DFT results

[GGA-PBEsol] polar Pca2₁ Hf₀.₅Zr₀.₅O₂ containing La on 12.5% of cation sites together with compensating O-site vacancies on 3.12% of O sites, Hf₁₄Zr₁₄La₄O₆₂ SQS (one configuration), (111) film, in-plane strain 0% biaxial, single domain, long axis labelled 1, polarization axis labelled 3 with its sense taken from the fluorite parent (remark: not checked against measurements): elastic constant C44 = 67 GPa, elastic constant C55 = 58 GPa, elastic constant C66 = 74 GPa
[r²SCAN] polar orthorhombic (Pca21) HfO2 with Tb on 12.5% of the cation sites and compensating vacancies on 3.12% of the O sites, stress-free, one quasi-random Hf28Tb4O62 cell, single domain, axis 1 the long one and 3 along the polarization as counted from fluorite (remark: not checked against measurements): elastic constant C44 = 79 GPa, elastic constant C55 = 61 GPa, elastic constant C66 = 103 GPa